First-principles data

* Sn2ZrPtS8, ultrathin sheet: PET-OMat-S (machine-learned potential) ΔE_mix vs. isostructural 2D SnPtS4 and 2D SnZrS4 29.69 meV atom⁻¹